Computed values

G0W0+BSE run on triclinic Nb2O5 (niobium pentoxide) (P-1) finished: binding energy of the lowest Q = 0 exciton = 0.667 eV, energy of the lowest optically active exciton = 4.292 eV, refractive index at λ = 589 nm from the Bethe–Salpeter equation = 2.263 [observed: Nb2O5 (B, C2/c): refractive index = 2.64 (at 632.8 nm)]
rev-vdW-DF2 run on ZrNb2ReS8 (P3m1) finished: V/N = 20 A^3/atom
PBEsol+D3(BJ) run on trigonal CdHgZn4O6 (P3m1) finished: V/N = 13 A^3/atom
PET-OMat-S (machine-learned potential) run on trigonal AlGa3AsSb3 (P3m1) finished: bulk modulus B0 = 47 GPa
GGA-PBEsol run on tetragonal Rb2GeBr2I2 (I4/mmm), biaxial ε∥ = -1%, (001) plane finished: calculated bandgap = 1.0 eV
GW (G0W0@r²SCAN) run on triclinic Hg2TeS (P1), +3.6% strain along the [100] axis, no transverse cell relaxation finished: calculated Eg^dir = 1.600 eV
PET-OMAD-S (machine-learned potential) run on InBiSe2 (Cm) finished: ΔEf = -0.4 eV per atom
HSE03 run on trigonal Pt2ZnGe2 (P-3m1), P = 6 GPa finished: V/N = 16 A^3/atom